| formula | case | method | remark | transition-state energy (relative to the separated reactants) [eV] | activation barrier (from the adsorbed state) [eV] | shift of the transition-state energy by the inhibitor (inhibited less uninhibited surface, each at its best site) [eV] | reaction energy (from the separated reactants to the adsorbed products) [eV] | reaction energy (from the separated reactants to the separated products) [eV] |
|---|---|---|---|---|---|---|---|---|
| amorphous SiO2 with 4.1 OH/nm² | reaction RuCpEt(CO)2 → Ru(C5H5)Et(CO)* + CO (RuCpEt(CO)2 = dicarbonyl(cyclopentadienyl)(ethyl)ruthenium) at a full inhibitor layer of (dimethylamino)trimethylsilane (bound by SiMe3(NMe2) + H* → SiC3H9* + C2H7N; 2.8 per nm²), less one molecule per cell,, 1.45 nm² cell | rev-vdW-DF2//r2SCAN+rVV10 | not checked against measurements; one patch of a glass that a learned potential made; the slab has a lower form | 1.79 | 2.46 | 0.38 | 1.60 | 1.76 |